| Crystal | Symmetry | System | Method | Remark | Specific surface energy [J/m^2] |
|---|---|---|---|---|---|
| rubidium lanthanum sulfide RbLaS4 | P4/nbm, tetragonal | (112)-oriented surface | r²SCAN | - | 0.42 |
| (10$\bar{1}$5)-oriented hexagonal MoCdN$_{2}$ surface | #194 | - | r²SCAN | - | 1.27 |
| Nd2Rh2Pd4B | P4/mmm | (102) surface | r²SCAN | - | 1.72 |
| (10$\bar{1}$2)-oriented trigonal Ga$_{3}$CuHf$_{2}$ surface | #156 | - | r²SCAN | - | 1.58 |
| Li2EuSiTe4 | I-42m | (211) surface | r²SCAN | - | 0.36 |
| (201)-oriented orthorhombic SnRa$_{2}$ surface | #62 | - | r²SCAN | perhaps lowered by a distortion | 0.48 |
| (100)-oriented tetragonal GaInCuAgTe$_{4}$ surface | #82 | - | r²SCAN+rVV10 | - | 0.71 |
| (013)-oriented orthorhombic Al$_{5}$NiFe surface | #38 | NSP calculation | r²SCAN | - | 1.61 |
| Cr2SiO4 | Fddd | (131) surface | r²SCAN | - | 1.10 |
| (11$\bar{2}$0)-oriented rhombohedral GeAs$_{2}$S$_{6}$ surface | #146 | - | r²SCAN+rVV10 | perhaps lowered by a distortion | 0.24 |
| SrCa2Zn4 | Immm | (112) surface | r²SCAN | - | 0.66 |
| (210)-oriented cubic ordered Mg$_{0.25}$Cd$_{0.75}$Se surface | #215 | - | r²SCAN+rVV10 | - | 0.61 |
| (110)-oriented triclinic Al$_{11}$Mn$_{4}$ surface | - | - | r²SCAN | - | 1.51 |
| (103)-oriented inverse spinel In$_{2}$MgO$_{4}$ surface | #74 | - | r²SCAN+rVV10 | - | 1.61 |
| (101)-oriented orthorhombic SiSe surface | #62 | - | r²SCAN+rVV10 | - | 0.16 |
| Zr4FePt | I422 | (110) surface | r²SCAN | - | 1.85 |
| MgHf4N5 | C2/m | (201) surface | r²SCAN | - | 1.70 |
| InGa3N4 | Pmn21 | (110) surface | r²SCAN | - | 1.78 |
| Er4PtCd | F-43m | (100) surface | r²SCAN | - | 1.28 |
| (211)-oriented cubic Tl$_{3}$Yb surface | #221 | - | r²SCAN | - | 0.61 |
| (100)-oriented monoclinic VAcO$_{4}$ surface | #14 | - | r²SCAN+rVV10 | - | 0.75 |
| (011)-oriented triclinic Ir$_{3}$Ti$_{4}$ surface | #2 | - | r²SCAN | - | 2.03 |
| Ca3Ga2P4 | C2/c | (10-1) surface | r²SCAN | - | 0.58 |
| (0001)-oriented hexagonal Ga$_{2}$SrO$_{4}$ surface | #173 | - | r²SCAN | - | 1.19 |
| (110)-oriented α-Sb$_{2}$O$_{3}$ surface | - | - | r²SCAN | - | 0.11 |
| Dy11Ni4In9 | Cmmm | (010) surface, no spin | r²SCAN | - | 1.27 |
| (110)-oriented monoclinic GaLiSi$_{2}$Se$_{6}$ surface | #9 | - | r²SCAN | - | 0.24 |
| (51$\bar{1}$)-oriented monoclinic SnGa$_{2}$Fe$_{8}$ surface | #12 | - | r²SCAN | - | 1.66 |
| Y5SnTe4 | I4/m | (310) surface | r²SCAN | - | 0.48 |
| (112)-oriented tetragonal NiNb$_{4}$Ge surface | #124 | NSP calculation | r²SCAN | - | 2.32 |
| (150)-oriented orthorhombic ZnErCsTe$_{3}$ surface | #63 | - | r²SCAN+rVV10 | - | 0.37 |
| (100)-oriented cubic Pb$_{3}$Pa surface | #221 | - | r²SCAN | - | 0.70 |